| formula | space group | functional | result |
|---|---|---|---|
| MnTaMoO6 | P4_2nm, No. 102 | r2SCAN with spin–orbit coupling | orbital moments (spins along c, Mn) -0.006 μB; orbital moments (spins along c, Mo) -0.045 μB; orbital moments (spins along a, Mn) -0.003 μB; orbital moments (spins along a, Mo) -0.043 μB |
| LaCu11Ga | C2/m, No. 12 | DFT (r2SCAN) | interband ε2 (3 eV) 12; interband ε2 (5 eV) 5.9 |
| SrMg5In7 | Imm2 | DFT (r2SCAN) | states at the Fermi level 0.35 per eV per atom |
| RbAuGeSe3 | C2/m, No. 12 | r2SCAN+rVV10 | energy above hull 14 meV/atom; cohesive energy 3.41 eV/atom; density 5.39 g/cm³; formation energy with spin-orbit coupling -0.601 eV/atom |